Computed values

Within r²SCAN+rVV10, SiTeS [P21/c] is found to have a ρ of 3.68 g/cm³, an energy relative to the most stable decomposition products of 17 meV atom⁻¹ and a cohesive energy (E_coh) of 3.85 eV atom⁻¹. Zr2B [I4/m] was studied in r2SCAN, where its heat of formation equals -0.4 eV atom⁻¹. Within revTPSS, Au₅Ba [P6/mmm] is found to have a ρ of 14.45 g/cm³ and a total density of states (TDOS) at EF of 0.45 per eV per atom. a (111̄)-oriented InRh₂Ba₂ surface [C2/c] was studied in r²SCAN+rVV10, where its work function φ equals 2.5 eV. The (11-21) surface of Li2BaAu3 [P6/mmm] was studied in r²SCAN+rVV10, where its work function φ equals 2.9 eV. Within r²SCAN+rVV10, v_Ag⁰ in InAg₂BS₄ [I4̄] (Ag-rich conditions) is found to have an E_f of 0.7 eV. Within HSE06, InScO₃ [R3̄] is found to have a theoretical smallest direct gap of 5.13 eV, a ρ of 5.68 g/cm³ and an energy relative to the most stable decomposition products of 39 meV atom⁻¹. Within PBEsol, Co₄CaCsP₄ [P4/mmm] is found to have a shear modulus μ of 45 GPa and a Young's modulus E of 113 GPa. Os2Zn2B [Cmcm] was studied in r2SCAN (remark: the magnetic order is undecided), where its total magnetic moment per atom equals 0.0 μ_B/atom. Within r²SCAN+rVV10, Al2S3 [P-3m1] is found to have a shear modulus μ of 25 GPa and a Young's modulus E of 63 GPa. Within r²SCANh, Mg2CdS3 [Fdd2] is found to have a theoretical smallest direct gap of 3.68 eV, a theoretical energy gap including spin-orbit interaction of 3.66 eV, a ρ of 3.03 g/cm³ and an energy relative to the most stable decomposition products of 22 meV atom⁻¹. The (010) surface of FeCo5 [Cmmm] was studied in r2SCAN, where its γ_surf equals 2.6 J m⁻². a (201)-oriented InBi₃S₆ surface [P2₁/m] was studied in r²SCAN+rVV10, where its γ_surf equals 0.4 J m⁻². Within r2SCAN, W₂Nd₃Li₃O₁₂ [Ia3̄d] (remark: 4f moments left out) is found to have a voltage to remove the most loosely bound lithium atom of 5.51 V, a volume occupied by the most loosely bound lithium atom of -2.8 Å^3, an Eb of the most loosely bound Li atom of 5.51 eV and a net magnetic moment of the cell with one Li atom removed relative to the pristine cell of 1 μ_B. a (010)-oriented AlFeHf surface [Cmcm] was studied in r2SCAN, where its work function φ equals 4.0 eV. Within r²SCAN+rVV10, a (302̄)-oriented Ga₄Sc₃La₂ surface [P2₁/c] is found to have a work function φ of 3.4 eV.